First-principles data

Calculations on a film of Sr4As2O(001) on InGaP2(001) [zincblende (100)] with r2SCAN+rVV10 yield a work of separation of 1.10 J/m², a shortest distance across of 2.42 Å and an interface dipole of -1.61 eV.
Calculations on Zr2Pd on β-Ga2O3(001) with r2SCAN with HSE06 band edges (remark: this method failed its lab check) yield an electron barrier of -0.07 eV and a hole barrier of 4.26 eV.
With r2SCAN+rVV10, we obtain for a film of VN(100) on PtIn2(110) a work of separation of 1.16 J/m², a shortest distance across of 2.32 Å and a contact potential of -0.86 eV.
Calculations on the Ba2HfS4(110)/YOF(01-12) heterojunction with r2SCAN+rVV10 with HSE06 band edges yield a valence offset (film less substrate) of 2.73 eV and a conduction offset (film less substrate) of -2.30 eV.
Calculations on CuGa2 on AlGaN2(10-10) with r2SCAN with HSE06 band edges (remark: this method failed its lab check) yield an electron barrier of 1.71 eV and a hole barrier of 2.47 eV.
Calculations on the In0.75Ga0.25As0.3125P0.6875–In0.375Al0.125Ga0.5As0.5625P0.4375 heterointerface, strained to GaAs (001) with HSE06 with spin–orbit coupling yield an electron barrier from the first layer into the second of 0.288 eV, a hole barrier from the first layer into the second of 0.023 eV, a computed first layer's gap of 1.217 eV and a computed second layer's gap of 1.529 eV.
With r2SCAN+rVV10, we obtain for Fe(100)/1L-WSi2N4 a unrelaxed work of separation of 0.423 J/m², a spacing of 3.04 Å, a work function of the contact of 3.781 eV and a change of vacuum level on adding the sheet of -0.717 eV.
With r2SCAN+rVV10 with HSE06 band edges, we obtain for I-42d ZnSnSb2(110) on F-43m CdTe(110) (remark: not checked against measurements) a valence offset (film less substrate) of 0.76 eV and a conduction offset (film less substrate) of -0.17 eV.
Calculations on MgS0.6875Se0.3125/Ge on Ge(110) with HSE06 with spin–orbit coupling (remark: this method failed a lab check: barrier for electrons) yield an electron barrier from the first layer into the second of -0.443 eV.
With r2SCAN with HSE06 band edges, we obtain for BaGe6 on 3C-SiC(001) (remark: this method failed its lab check) an electron barrier of 0.48 eV and a hole barrier of 1.74 eV.
Calculations on I41md NbP(101) on P-3m1 La2O2Se(01-11) with r2SCAN+rVV10 (remark: this method failed a lab check: work of separation) yield a work of separation of 1.19 J/m².
Calculations on the Al(100)/YF3(010) contact with r2SCAN+rVV10 with HSE06 band edges (remark: this method failed a lab check: a barrier's change between two metals on one substrate) yield an electron barrier of 3.09 eV and a hole barrier of 7.22 eV.
Calculations on R-3m CdCN2(11-20) on P-3m1 MgCl2(0001) with r2SCAN+rVV10 yield a work of separation of 0.24 J/m², a shortest distance across of 3.02 Å and an interface dipole of 0.47 eV.
With r2SCAN+rVV10 with HSE06 band edges, we obtain for a film of Ni(001) on WO3(010) (monoclinic tungsten trioxide structure) an electron barrier of 0.01 eV.
With r2SCAN with HSE06 band edges, we obtain for a LaPt2/Si(110) stack (remark: this method failed its lab check) an electron barrier of 0.61 eV and a hole barrier of 0.51 eV.
Calculations on a MgPd/3C-SiC(100) stack with DFT-r2SCAN yield an interface energy of 0.90 J/m².
Calculations on an YPt2/GaN(10-10) stack with r2SCAN with HSE06 band edges (remark: this method failed its lab check) yield an electron barrier of 1.57 eV and a hole barrier of 1.58 eV.
Calculations on the KTaO3–Ba0.5Pb0.5Hf0.25Ti0.75O3 heterointerface, strained to NdScO3 (001) with a dielectric-dependent hybrid with spin–orbit coupling (remark: this method failed a lab check: barrier for electrons) yield an electron barrier from the first layer into the second of -0.272 eV.
Calculations on the Ge–InAlP (In fraction 0.125) heterointerface, strained to Ge (110) with HSE06 with spin–orbit coupling yield a hole barrier from the first layer into the second of 1.495 eV, a computed first layer's gap of 0.716 eV and a computed second layer's gap of 2.091 eV.
With r2SCAN+rVV10, we obtain for a film of K(110) on SrF2(110) (fluorite structure) a spacing of 2.47 Å.
Calculations on a crystalline VC/a-ZrO2 stack, with 4.5 interfacial O atoms per nm² with r2SCAN with HSE06 band edges (remark: a learned potential made the glass; doubtful) yield a hole barrier of 3.837 eV.
Calculations on the CdSnP2(110)/BeTe(110) heterojunction with r2SCAN+rVV10 with dielectric-dependent hybrid r2SCAN band edges (remark: not checked against measurements) yield a valence offset (film less substrate) of 0.01 eV and a conduction offset (film less substrate) of -1.43 eV.
With r2SCAN+rVV10 with HSE06 band edges, we obtain for the PtAl(100)/InPO4(011) contact (remark: this method failed a lab check: a barrier's change between two metals on one substrate) an electron barrier of 1.41 eV and a hole barrier of 3.12 eV.
Calculations on a VPd2/Ge(100) stack with DFT-r2SCAN yield an interface energy of 0.01 J/m².